With r²SCAN+rVV10, we obtain for ZnAgLiS2 (P2/m, No. 10) a lowest optical vibration of 22 cm⁻¹, a highest vibration at Γ, with the longitudinal shift of 442 cm⁻¹ and a frequency of Ag in step with its own copies of 62 cm⁻¹.

Calculations on Cu3CsS2 (P-3m1, No. 164) with r²SCAN+rVV10 yield a lowest optical vibration of 66 cm⁻¹, a highest vibration at Γ, with the longitudinal shift of 442 cm⁻¹ and a frequency of Cs in step with its own copies of 61 cm⁻¹.

With r²SCAN+rVV10, we obtain for CuCsF4 (I4/mcm, No. 140) a lowest optical vibration of -61 cm⁻¹ and a highest vibration at Γ, with the longitudinal shift of 716 cm⁻¹.

Calculations on VScC2 (P-6m2, No. 187) with r²SCAN yield a lowest optical vibration of 276 cm⁻¹, a highest vibration at Γ, without the longitudinal shift of 771 cm⁻¹ and a root-mean-square frequency of the vibrations of 451 cm⁻¹.

With r²SCAN+rVV10, we obtain for sodium yttrium chloride (Na3YCl6) (R-3, No. 148) a lowest optical vibration of 81 cm⁻¹, a highest vibration at Γ, with the longitudinal shift of 305 cm⁻¹ and a frequency of Na in step with its own copies of 167 cm⁻¹.

With r²SCAN+rVV10, we obtain for digallium trisulfide (Ga2S3) (R-3m, No. 166) a lowest optical vibration of -175 cm⁻¹ and a highest vibration at Γ, with the longitudinal shift of 351 cm⁻¹.

Calculations on TaTl2NaTe4 (I-42m, No. 121) with r²SCAN+rVV10 yield a lowest optical vibration of 28 cm⁻¹ and a highest vibration at Γ, with the longitudinal shift of 224 cm⁻¹.

Calculations on Zn2NaRbP2 (Pmma, No. 51) with r²SCAN+rVV10 yield a lowest optical vibration of 32 cm⁻¹, a highest vibration at Γ, with the longitudinal shift of 385 cm⁻¹ and a frequency of Na in step with its own copies of 105 cm⁻¹.

Calculations on HfBa2Te2Se2 (I4/mmm, No. 139) with r²SCAN+rVV10 yield a lowest optical vibration of 49 cm⁻¹ and a highest vibration at Γ, with the longitudinal shift of 266 cm⁻¹.

With r²SCAN+rVV10, we obtain for VO2(ClO2) (Cmc21) a lowest optical vibration of -59 cm⁻¹ and a highest vibration at Γ, with the longitudinal shift of 1071 cm⁻¹.

With r²SCAN+rVV10, we obtain for CuNaTe (P4/nmm, No. 129) a lowest optical vibration of -26 cm⁻¹ and a highest vibration at Γ, with the longitudinal shift of 188 cm⁻¹.

With r²SCAN+D4, we obtain for niobium oxide trichloride (NbOCl3) (P-421m, No. 113) a lowest optical vibration of 25 cm⁻¹, a highest vibration at Γ, with the longitudinal shift of 870 cm⁻¹, a total width of the hyperbolic ranges of 291 cm⁻¹ and a lowest polar vibration of 161 cm⁻¹.

With r²SCAN+rVV10, we obtain for SrTl2Cl4 (I4/mmm, No. 139) a lowest optical vibration of 44 cm⁻¹ and a top vibration frequency of 205 cm⁻¹.

Calculations on GaNaBrCl3 (Cm, No. 8) with r²SCAN+rVV10 yield a lowest optical vibration of 56 cm⁻¹, a highest vibration at Γ, with the longitudinal shift of 394 cm⁻¹ and a frequency of Na in step with its own copies of 94 cm⁻¹.

Calculations on ThBeO3 (P21, No. 4) with r²SCAN+rVV10 yield a lowest optical vibration of 76 cm⁻¹, a highest vibration at Γ, with the longitudinal shift of 1094 cm⁻¹ and a total width of the hyperbolic ranges of 558 cm⁻¹.

With r²SCAN+rVV10, we obtain for PdNa2F4 (P21/c, No. 14) a lowest optical vibration of 73 cm⁻¹, a highest vibration at Γ, with the longitudinal shift of 584 cm⁻¹, a total width of the hyperbolic ranges of 201 cm⁻¹ and a lowest polar vibration of 171 cm⁻¹.